When the first transition state in the aqueous cleavage of the Si-O bond of Si(OH)3-OSiH3 (a cluster model of SiO2) by HO2⁻ (keeping its O-O bond) (3 further explicit waters, etchant at 1 mol/L, associative path; at this point: Si-O forms) is calculated with B3LYP-D4/C-PCM, the Si-O distance (bond to the leaving group) is 1.681 Å, the magnitude of the imaginary frequency is 120 cm-1, the Si-O distance (forming bond) is 2.254 Å and the angle between the forming bond and the bond to the leaving group is 178 degrees.
We ran B3LYP-D4/C-PCM on INT2 for Si–O bond cleavage in Si(OSiH3)2(OH)-OSiH3 (SiO2 cluster model) by aqueous NH2O⁻ (3 further explicit waters, etchant at 1 mol/L, associative path; at this point: adduct) and found that its Si-O distance (bond to the leaving group) is 1.798 Å.
When the intermediate state in Si-O bond cleavage by HF2⁻(aq) in SiO2 represented by the cluster Si(OH)3-OSiH3 (4 further explicit waters, etchant at 1 mol/L, associative path; at this point: adduct) is calculated with B3LYP-D4/C-PCM, the Si-O distance (bond to the leaving group) is 1.756 Å, the Si-F distance (new bond) is 1.738 Å and the angle between the new bond and the bond to the leaving group is 177 degrees.
We ran B3LYP-D4/C-PCM on the first transition state in the aqueous cleavage of the Si-O bond of Si(CH3)2(OH)-OSiH3 (a cluster model of a low-k organosilicate) by HF2⁻ (3 further explicit waters, etchant at 1 mol/L, associative path; at this point: Si-F forms) and found that its Si-O distance (bond to the leaving group) is 1.729 Å, its magnitude of the imaginary frequency is 130 cm-1, its Si-F distance (forming bond) is 2.151 Å and its angle between the forming bond and the bond to the leaving group is 171 degrees.
When the second intermediate in the aqueous cleavage of the Si-O bond of Si(OH)3-OZr(OH)3 (a cluster model of a silicate of Zr) by water (helped by H3PO4) (3 further explicit waters, etchant at 1 mol/L, associative path; at this point: adduct) is calculated with B3LYP-D4/C-PCM, the Si-O distance (bond to the leaving group) is 1.720 Å.
We ran B3LYP-D4/C-PCM on the first transition state in the aqueous cleavage of the Si-O bond of SiH(OH)2-OSiH3 (a cluster model of hydrogen silsesquioxane) by HF with H3O⁺ (3 further explicit waters, etchant at 1 mol/L, its parts already together, associative path; at this point: Si-F forms and H transfer) and found that its Si-O distance (bond to the leaving group) is 1.674 Å, its magnitude of the imaginary frequency is 160 cm-1, its Si-F distance (forming bond) is 2.191 Å and its angle between the forming bond and the bond to the leaving group is 179 degrees.
We ran B3LYP-D4/C-PCM on the first transition state in SiO2 hydrolysis in liquid water, modeled as Si-O bond breaking in the Si(OH)3-OSiH3 cluster (2 further explicit waters, in pure water, associative path; at this point: Si-O forms) and found that its Si-O distance (bond to the leaving group) is 1.676 Å, its magnitude of the imaginary frequency is 104 cm-1, its Si-O distance (forming bond) is 2.220 Å and its angle between the forming bond and the bond to the leaving group is 178 degrees.
When the third intermediate in the aqueous cleavage of the Si-O bond of Si(OH)F2-OSiH3 (a cluster model of SiO2) by water (helped by HF) (3 further explicit waters, etchant at 1 mol/L, associative path; at this point: adduct) is calculated with B3LYP-D4/C-PCM, the Si-O distance (bond to the leaving group) is 1.907 Å.
We ran B3LYP-D4/C-PCM on the Si(OH)3–OSiF3 molecule in water (pre-attack state, target bond denoted by the dash) and found that its Si-O distance (bond to the leaving group) is 1.644 Å.
When the first intermediate in the aqueous cleavage of the Si-O bond of Si(OSiH3)2(NH2)-OSiH3 (a cluster model of silicon oxynitride) by HF (3 further explicit waters, etchant at 1 mol/L, associative path; at this point: adduct) is calculated with B3LYP-D4/C-PCM, the Si-O distance (bond to the leaving group) is 1.667 Å, the Si-F distance (new bond) is 1.726 Å and the angle between the new bond and the bond to the leaving group is 92 degrees.
When the first intermediate in the aqueous cleavage of the Si-O bond of Si(OH)2F-OSi(OH)3 (a cluster model of SiO2) by water (helped by NH3) (3 further explicit waters, etchant at 1 mol/L, associative path; at this point: adduct) is calculated with B3LYP-D4/C-PCM, the Si-O distance (bond to the leaving group) is 1.640 Å.
We ran B3LYP-D4/C-PCM on the second transition state in the aqueous cleavage of the Si-O bond of Si(OH)3-OSi(OH)3 (a cluster model of SiO2) by F⁻ with NH4⁺ (3 further explicit waters, etchant at 1 mol/L, its parts already together, associative path; at this point: Si-O breaks) and found that its Si-O distance (bond to the leaving group) is 2.338 Å and its magnitude of the imaginary frequency is 116 cm-1.